First-principles data

Hf2SnSSe5 (space group Cm) by HSE06+D3(BJ) -> conduction-band effective mass 0.35 m_e
Nb4C3N (space group Cmmm) by r²SCAN -> volumetric mass density 7.834 g/cm³, ⟨dNN⟩ 2.201 Å, cell length a 6.315 Å, b 8.948 Å, unit-cell parameter c 3.163 Å, ⟨d⟩ from the Nb site to its 6 NNs 2.236 Å
Na2LiAg3C6 (space group R32), uniaxially strained by +1.5% along [11-20] by r²SCAN -> cell length a 7.157 Å, unit-cell parameter c 15.87 Å, volumetric mass density 3.134 g/cm³, ⟨dNN⟩ 1.749 Å, shortest Na nearest-neighbour distance 2.577 Å, maximum first-shell Na–neighbour separation r_max 2.594 Å
V6Pd2CuAu (space group Amm2) by r²SCAN -> atomic volume 13.8 Å3/atom
Sr2LaTaSe6 (space group R-3), on the lattice of Ba2LaTaSe6 by TPSSh -> calculated band-gap energy 1.32 eV
Al4SbAs3 (space group P2_1) by r²SCAN -> harmonic mean of the directional hole effective masses 0.170 m_e, highest Γ-point phonon frequency of the simulation cell 352.8 cm-1, E_mix (ref. AlAs and AlSb, both Pa-3) 22.18 meV/atom
In4Ga2P3As3 (space group P3m1), pressurized to 4 GPa by r2SCAN+rVV10 -> calculated band-gap energy 0.64 eV
Mo2PtAg (space group Pmm2) by DFT-LDA -> atomic volume 15.0 Å3/atom
B2 TiAl by r²SCAN -> atomic volume 16.0 Å3/atom
La4CuIn3 (space group Pmm2), uniaxially strained by -0.5% along [010] by PET-OMat-S (machine-learned potential) -> lowest optical phonon frequency at Γ (imaginary shown as negative) 20.77 cm-1
chalcopyrite MgSiAs2 (space group I-42d), -3% biaxial strain in the (001) plane by GGA-PBEsol -> atomic volume 22.9 Å3/atom
Pb3SeTe2 (space group Immm), (001) plane strained biaxially by +2% by LC-ωPBE -> calculated band-gap energy 4.32 eV